Within transition-state theory on HSE06-D3(BJ)//r2SCAN+rVV10, the reaction O-H* + Si2Cl6 → O-Si(SiCl3)Cl2* + HCl (first ligand exchange; SiCl3 = trichlorosilyl) on chlorinated α-Al2O3(0001), 5.1 Cl (terminal) and 5.1 OH (bridging) per square nanometre (1.37 nm² cell) (remark: r2SCAN+rVV10 missed its lab check on barriers) is found to have a log10 k for the surface reaction of the adsorbed reactant (k in s⁻¹, 300 °C) of -13.8 and a log10 k for the surface reaction of the adsorbed reactant (k in s⁻¹, 400 °C) of -10.0.

An H on metal at an O vacancy holding two H (charge +2) in amorphous indium zinc oxide with an atomic In:Zn ratio of 1:1 was studied in r2SCAN (remark: such values missed their lab check, which had only other elements; a learned potential made the glass; some sites aren't minima in HSE06; some sites include a lasting rearrangement of the glass), where its absolute ²H quadrupole coupling constant C_Q, averaged over 7 sites equals 0.045 MHz, its ²H nuclear quadrupole coupling constant C_Q (absolute value, minimum over 7 sites) equals 0.037 MHz, its largest ²H NMR quadrupolar coupling magnitude C_Q in a set of 7 sites equals 0.059 MHz and its ²H C_Q magnitude std. dev. (1σ, 7 sites) equals 0.008 MHz.

An Al dopant on a Mg site next to a N dopant on an O site in magnesium oxide (MgO) (charge +1, spin 1/2, about C2v symmetry, nucleus: N with 1 Al at 1.98 Å and 5 Mg at 2.15 to 2.24 Å, part of the defect and with the most spin) was studied in r2SCAN on HSE06 geometries, where its ¹⁴N quadrupole coupling constant e²qQ/h equals 6.32 MHz and its net unpaired spin inside the atomic Voronoi polyhedron equals 0.756 electrons.

Within RPBE//rev-vdW-DF2, the surface step CHC(O)CCHO* + O* → CC(O)CCHO* + OH* on the (100) face of iridium (remark: a lower minimum lies just before the saddle) is found to have an activation energy relative to the separately adsorbed reactants of 0.79 eV.

Within RPBE//r2SCAN+rVV10, the reaction O-H* + SiH3(NiPr2) → O-SiH3* + HNiPr2 (first ligand exchange) on dried amorphous SiO2, with strained, exposed Si and 1.4 free OH per nm² (1.45 nm² cell) (remark: not checked against measurements; one patch of a glass that a learned potential made) is found to have a reaction energy from separated reactants to separated products of -0.68 eV, a reaction energy from separated reactants to separated products at the most favorable site found of -0.63 eV, a ΔE (separated reactants → adsorbed products, before desorption) of -0.02 eV and a volatile by-product desorption energy of -0.66 eV.

Within LAK on r2SCAN geometries, a Ga atom (bonded to 4 O; 3.21 Å from the defect) at an O vacancy (charge +2; the missing O was bonded to 1 Ga and 3 Zn; nearest metals Zn at 2.2 Å, Ga at 2.2 Å, Zn at 2.2 Å, Zn at 2.6 Å and Ga at 3.2 Å) in a-InGaZnO (In:Ga:Zn = 2:1:3) (remark: such values missed their lab check; a learned potential made the glass; includes a lasting rearrangement of the glass; the sign means little, as η is near 1) is found to have a ⁷¹Ga C_Q of -8.9 MHz.

An O atom (neighbours Ga at 1.82 Å (which has 4 O), Ga at 1.89 Å (5 O), Zn at 2.02 Å (4 O); 2.53 Å from the defect) at an O vacancy holding one H (charge +1; as H on metal; the missing O was bonded to 2 Ga and 1 Zn; nearest metals Ga at 1.8 Å, Ga at 2.2 Å, Zn at 2.4 Å, Ga at 2.9 Å and Ga at 3.1 Å) in amorphous Ga-Zn oxide (Ga:Zn = 5:1) was studied in r2SCAN ΔSCF (remark: not checked against measurements; a learned potential made the glass; without the cell's charged background, about 0.2 eV higher per unit of positive charge), where its O 1s core-level binding energy shift relative to the O average in the defect-free film equals -0.12 eV.

A P interstitial defect in rhombohedral bismuth(III) selenide in #166 (with the pure elements as reservoirs) was studied in HSE06 (remark: a lower state may be missing; not checked against measurements), where its defect formation energy at mid-gap equals 1.28 eV, its thermodynamically stable charge state at EF = E_VBM + Eg/2 equals 3 e, its formation energy at the VBM for charge state +3 equals 0.02 eV and its formation energy at the VBM for charge state -1 equals 3.00 eV.

Within r2SCAN with half a core hole, an O atom (neighbours Ga at 1.89 Å (which has 4 O), Ga at 1.90 Å (4 O), Ga at 2.00 Å (5 O)) in amorphous gallium zinc oxide with an atomic Ga:Zn ratio of 2:1 (defect-free, quenched sample 7, 1 eV broadening, energy scale calibrated to ZnO's measured peak) (remark: such values missed their lab check; a learned potential made the glass) is found to have an onset energy of the oxygen K-edge NEXAFS spectrum at the 0.25 Mb level of 532.81 eV, a centroid energy of the O K-edge absorption spectrum between 528 and 548 eV of 538.99 eV, a photon energy of the 1st of 3 absorption maxima at the oxygen K edge of 534.3 eV, a hν at the 2nd of 3 O K-edge absorption maxima of 537.5 eV and an O K-edge photoabsorption peak location (no. 3 of 3) of 540.2 eV.

Within LAK on r2SCAN geometries, an O atom (bonded to 2 Ga and 1 Zn at 1.82 to 1.98 Å) in a-InGaZnO (In:Ga:Zn = 3:2:1) (defect-free, quenched sample 6) (remark: such values missed their lab check; a learned potential made the glass) is found to have a ¹⁷O C_Q of 4.64 MHz.

Within r2SCAN, cleavage fracture on (001) planes in titanium dioxide (TiO2) in #141 (anatase structure, cut between atomic planes 1.58 Å apart, with O outermost on both sides) (remark: on a k-mesh that may miss the band edges) is found to have a calculated band-gap energy at an unrelaxed cleavage opening of 0.15 Å of 2.43 eV, a calculated band-gap energy at an unrelaxed cleavage opening of 0.3 Å of 2.28 eV, a calculated band-gap energy at an unrelaxed cleavage opening of 0.36 Å of 2.24 eV, a calculated band-gap energy at an unrelaxed cleavage opening of 0.45 Å of 2.17 eV, a calculated band-gap energy at an unrelaxed cleavage opening of 0.6 Å of 2.09 eV and a calculated band-gap energy at an unrelaxed cleavage opening of 0.8 Å of 2.02 eV.

HfO2 (polar orthorhombic Pca2₁) doped with Sc on 6.25% of the cation sublattice and charge-balanced by vacancies on 1.56% of O sites ((001) film at +3% biaxial strain, one quasi-random Hf30Sc2O63 cell, lowest unconstrained path found for polarization reversal in 32 formula units) was studied in r2SCAN+rVV10 (remark: not checked against measurements; the path passes a structure below both polar states; its saddle is one of uniform reversal), where its polarisation switching barrier equals 12.1 meV per formula unit.

Within HSE06, an Al dopant on a Ga site next to a Li dopant on a Zn site in IGZO (InGaZnO4) in #10 (with its cations ordered, net spin 2 μB at charge +1 and 1 μB at charge 0) (remark: the pair isn't bound at some charges; the carrier changes its orbital on the way; such barriers missed their lab check, and real ones can be far lower) is found to have a classical barrier to hole trapping by the defect in charge state 0, from configuration-coordinate curves of 0.11 eV.

Within r2SCAN, Al on Y's site in cubic Y2O3 in Ia-3 (on the Y site with 6 O neighbours at a mean 2.28 Å, net spin 2 μB at charge +2 and 1 μB at charge +1) (remark: one charge would lose its carrier to a band; from an extrapolated curve; such values missed their lab check) is found to have a Franck–Condon relaxation energy in charge state +2 after a vertical transition from charge state +1 of 0.63 eV and a S (q = +2, from the q = +1 geometry) of 16.

Within r2SCAN, cleavage fracture on (100) planes in calcium fluoride (CaF2) in #225 (fluorite-type structure, a cut that shares one atomic plane's atoms between the two sides, with F outermost on both sides) (remark: this cut was chosen for its relaxed work, and a flat one may break fewer bonds) is found to have a decohesion energy without relaxation at a separation of 1.4 Å beyond the equilibrium interplanar spacing of 2.008 J/m^2, a decohesion energy without relaxation at a separation of 1.9 Å beyond the equilibrium interplanar spacing of 2.370 J/m^2, a decohesion energy without relaxation at a separation of 2.6 Å beyond the equilibrium interplanar spacing of 2.599 J/m^2, a decohesion energy without relaxation at a separation of 3.6 Å beyond the equilibrium interplanar spacing of 2.700 J/m^2 and an unrelaxed cleavage energy at full separation of 2.727 J/m^2.

Within HSE06, an Al dopant on a Si site next to a Mg dopant on a Si site in beta-silicon nitride in #176 (in its lowest form at each charge) (remark: the supercell may bias an open shell's anisotropy; not checked against measurements) is found to have a formation energy sensitivity to equibiaxial tensile strain in the (001) plane for the defect with charge 0, ∂E_form/∂ε of -369 meV/%, a rate of change of the formation energy with uniaxial-stress tensile strain along [100], q = 0, lowest value over orientations of -206 meV/% and a strain sensitivity of the defect formation energy under [100] uniaxial tensile stress, signed maximum over orientations (q = 0) of -53 meV/%.

Within ωB97X-D3(BJ), gaseous Sc(NHMe)3⁻ (doublet, anion of: tris(methylamido)scandium) (remark: the ion is at best metastable) is found to have a Hirshfeld partial charge on scandium of 0.10 e, a Hirshfeld charge on each methylamido ligand of -0.36 e, a Hirshfeld spin on Sc of 0.89 and a Hirshfeld spin population on each methylamido ligand of 0.04.

Within harmonic transition-state theory on rev-vdW-DF2, the reaction Ni(dmap)2* → Ni(CH3N(CH3)CH2C(CH3)O)(dmap)* + H* on Al/Ni-terminated NiAl(110) precovered with 4.9 C2H5 per nm² (1.64 nm² cell, dmap: 1-dimethylamino-2-propoxide) (remark: this method missed its lab check on clean surfaces' barriers; the barrier may be too high, as the path starts above the reactants' lowest state; may be too fast, as any rise to the separated fragments isn't counted) is found to have a log10(kf/s⁻¹) at 200 °C of 1.5, a log10(kf/s⁻¹) at 300 °C of 3.4, a log10(kf/s⁻¹) at 400 °C of 4.8 and a log10 of the reactive uptake coefficient at 300 °C, excluding site blocking by the layer of -8.0.

Within HSE06 on r2SCAN geometries, an O atom (bonded to 1 In and 3 Zn; 2.96 Å from the defect) at an O vacancy holding two H (charge 0; as two H on metals; the missing O was bonded to 1 In, 1 Ga and 2 Zn; nearest metals Ga at 1.6 Å, Zn at 1.9 Å, In at 2.5 Å, Zn at 2.7 Å and Zn at 3.4 Å) in a-InGaZnO (In:Ga:Zn = 4:2:3) (remark: such values missed their lab check; a learned potential made the glass) is found to have a ¹⁷O C_Q of 1.80 MHz.

a threefold-coordinated Si atom with one dangling bond and three Si neighbours, near the interface between HfO2 and Si(001) (0.7 Å into the Si from interface 2, the lower (001) face of Si against HfO2, total charge 0, reaction: Si-H + NH3 → Si-NH2 + H2) was studied in r2SCAN+rVV10 (remark: one path at one site in one model; an end point may not be fully relaxed; the products have a lower arrangement; not checked against measurements), where its final-state energy EFS measured from the neutral passivated site and gas-phase NH3 at infinite separation equals -0.86 eV.

one Se atom on a suspended h-BN monolayer with a N-centred tetravacancy (the N and its three nearest neighbours removed) was studied in RPBE-D3(0) on r2SCAN+rVV10 geometries (remark: barely checked against measurements; bonds of the sheet break open), where its ΔE vs a pristine-sheet adatom (deepest site) equals -4.02 eV.

Within PBE0-D3(BJ)//ωB97X-D3(BJ), the gas-phase abstraction Ti(CH3)2Cp2 + Cl → Ti(CH2)(CH3)Cp2 + HCl (remark: the same calculation in ωB97M-V missed its lab check on activation energies; the saddle lies below the separated products) is found to have a ΔH‡ (298 K, doublet path, vs. separated reactants) of -75.3 kJ/mol.

gaseous Cr(CO)4(PH3)⁺ (quartet, cation of: tetracarbonyl(phosphine)chromium) was studied in PBE0-D3(BJ)//ωB97X-D3(BJ) (remark: a ground state's spin is unsure), where its electronic energy difference E(doublet) − E(quartet) equals 0.12 eV.

the aqueous oxidation of the Al-As bond of Al(OH)2(H2O)-AsH2 (a cluster model of AlAs) by H2O2 (3 further explicit waters, etchant at 1 mol/L, multistep oxidation) was studied in r2SCAN-D4/SMD//B3LYP-D4 (remark: this method missed its lab check; includes the metal's uptake of water; the metal may hold too few waters), where its ΔGRC relative to isolated reactants (T = 25 °C) equals -18.7 kJ/mol, its Gibbs free energy change at 25 °C from the separated reactants to transition state 1 (Al-O bond-forming step) equals 2.4 kJ/mol, its ΔG of the first intermediate (bond unbroken, new non-aqua ligand on the metal) vs. separated reactants at 25 °C equals -6.3 kJ/mol, its G(TS2, 2 H transfers) − G(separated reactants) at 25 °C equals 3.2 kJ/mol, its second-intermediate free energy referenced to the free reactants (bond not yet broken, entering group other than water bonded to the metal, 25 °C) equals -17.1 kJ/mol and its Gibbs energy of the third transition state relative to the separated reactants (As-O forming, Al-As breaking, O-O breaking and H transfer, 25 °C) equals -5.0 kJ/mol.

A Si atom (bonded to 3 O at 1.64 Å and 1 Si at 2.50 Å; 1.3 Å from the defect's centre; 1.9 Å into the amorphous SiO2 from the interface) at an O vacancy (charge 0; 2.9 Å into the amorphous SiO2 from the interface) in a stack of amorphous Al2O3 on amorphous SiO2 was studied in r2SCAN ΔSCF on HSE06 geometries (remark: atoms' shifts narrowly missed their lab check; one small model of the interface; the frozen core made Si's shifts 12% too large in test molecules), where its Si 2p core-electron binding energy shift (ΔCEBE), zeroed at the interior average of the amorphous SiO2 film without the defect equals -1.10 eV.

SiH3N(CH3)2* → SiH2N(CH3)2* + H* on the Ni-terminated δ-Ni2Si(100) surface (b < a < c setting) with 13.4 Si/nm² preadsorbed (1.05 nm² cell) was studied in optB88-vdW//rev-vdW-DF2 (remark: the same calculation in rev-vdW-DF2 missed its lab check on clean surfaces' barriers; the surface itself rearranges), where its energy barrier for the surface reaction from the adsorbed initial state equals 0.57 eV and its Ea,app (from the gas-phase reactant) equals -0.39 eV.

Within RPBE ΔSCF on r2SCAN+rVV10 geometries, an I atom (bonded to Hf; one of 2 alike) of intact adsorbed HfI4 on clean Si-Co-Si trilayer-terminated CoSi2(111) (coverage 0.91 per nm²) (remark: not checked against measurements; at best metastable, as a reacted form is lower) is found to have an I 3d5/2 binding energy shift relative to I bonded to Hf in gas-phase HfI4 (work function of the adsorbate-free surface added) of -1.78 eV.

a shorted capacitor of wurtzite Al0.67Sc0.33N (0001) between W(110) electrodes (8 cation planes thick, ordered alloy with zigzag chains of the rarer cation, bcc W strained to fit the film, abrupt single-domain model, with 1/3 N added for each outermost cation at its top interface, polarized toward the top interface) was studied in r2SCAN+rVV10 (remark: not checked against measurements), where its top-interface CBO shift from the stoichiometric-interface value equals 0.11 eV.

Within HSE06 ΔSCF on r2SCAN+rVV10 geometries, a C atom (bonded to N and 2 C, and to La of the surface) of intact adsorbed aniline on clean (0001) surface of hexagonal La2O3 (coverage 0.83 per nm²) (remark: not checked against measurements; a little less sure, as it converged slowly) is found to have a binding-energy shift ΔEb of the C 1s photoemission peak from that of C bound to N and 2 C in gaseous benzenamine of -0.32 eV.

the protolytic elimination of HF from NbClF4 + HCl to form NbCl2F3 in the gas phase was studied in PBE0-D3(BJ)//ωB97X-D3(BJ) (remark: the same calculation in ωB97M-V missed its lab check on activation energies; the saddle lies below the separated products), where its activation enthalpy at 298 K relative to the separated reactants on the singlet surface equals 20.7 kJ/mol.

a shorted capacitor of wurtzite Al0.67Sc0.33N (0001) between Ti-ended TiN(111) electrodes (8 cation planes thick, ordered alloy with zigzag chains of the rarer cation, rock-salt TiN strained to fit the film, abrupt single-domain model, with Ta in place of the metal of the electrode's first plane at its top interface, polarized toward the top interface) was studied in TASK on r2SCAN+rVV10 geometries (remark: the same calculation in HSE06 missed its lab check; the electrode is strained by up to 5.6%), where its EC − EF at the interface that the polarisation points away from equals 0.92 eV, its electron SBH at the interface on the head side of the polarization vector equals 1.87 eV, its hole barrier Φh at the interface with negative bound polarization charge equals 3.09 eV and its p-type SBH (polarization into the interface) equals 2.14 eV.

A Cu interstitial defect in ordered In0.25Al0.75As in #215 (an ordered alloy) was studied in DD-RSH-CAM (remark: a lower state may be missing; this method missed its lab check), where its maximum stable charge state equals 1 e and its lower end of the stable charge-state range equals 0.00 e.